Calculations on CsInW2O8 (P-3m1, No. 164) with optB88-vdW yield an electron effective mass of 1.37 electron masses.
With r2SCAN, we obtain for Ba2HfPdO6 (Fm-3m, No. 225) a bulk modulus of 170 GPa.
Calculations on AlBP2 (P-4m2) (-0.5% uniaxial strain along [110]) with PBEsol yield an energy relative to the unstrained cell of 0.174 meV/atom and a uniaxial stress, positive in tension of -0.620 GPa.
With HSE06, we obtain for LiFeSn2O6 (R3, No. 146) (remark: not the ground state) a volume of 11.1 Å³ per atom.
Calculations on ordered CsSn0.5Ge0.5FBr2 (Pm, No. 6) with vdW-DF2 yield a volume of 33.6 Å³ per atom.
With GAM, we obtain for LiIn2PS2 (I-4m2, No. 119) a volume of 24.6 Å³ per atom.
With PBEsol, we obtain for CdBe4SSe4 (I-4m2, No. 119) a lowest optical phonon at the zone centre (negative if imaginary) of 48.70 cm⁻¹, a mean electronic relative permittivity of 6.395, a long-wavelength refractive index (mean over directions) of 2.529 and a birefringence (extraordinary less ordinary index) of 0.050.
With MACE-MPA-0 (machine-learned potential), we obtain for AlGa3Sb2Bi2 (Fmm2) a formation energy of -0.07 eV per atom.
Calculations on scandium oxybromide (ScOBr) (Imma, No. 74) with r2SCAN+D3(BJ) yield a calculated band gap of 3.95 eV.
With LDA, we obtain for HfTe (Pnma, No. 62) a density of states within about 0.2 eV of the Fermi level of 0.349 states/eV per atom.
Calculations on Ag3PS4 (I-42m) with r2SCAN+SOC (remark: doubtful: it includes the strain energy of another functional's geometry) yield a formation energy of -0.27 eV per atom.
Calculations on Ba2OBrI (C2/m, No. 12) with r2SCAN (remark: without LO-TO splitting) yield a highest zone-center phonon of 406 cm⁻¹.
Calculations on ordered TiTa0.5Nb0.5Ge (P-4m2, No. 115) (same cell size and shape as Sc2TaNbGe2) with PBEsol yield a density of states within about 0.2 eV of the Fermi level of 0.678 states/eV per atom, a Drude plasma energy (mean over directions) of 3.500 eV, a Drude plasma energy (in the basal plane) of 3.899 eV, a Drude plasma energy (along c) of 2.519 eV, a resistivity times mean free path, ρλ (mean over directions) of 16.31 10⁻¹⁶ Ω m² and a resistivity times mean free path, ρλ (in the basal plane) of 14.38 10⁻¹⁶ Ω m².
Calculations on SrAg2PbCl6 (R-3, No. 148) with HISS yield a calculated smallest direct gap of 5.346 eV.
Calculations on Fr3At2IBr3Cl3 (Cm, No. 8) with r2SCAN yield a volume of 40.8 Å³ per atom.
Calculations on Ni8AgAu (P2/m, No. 10) with PBEsol yield a magnetic moment of 0.48 μB per atom.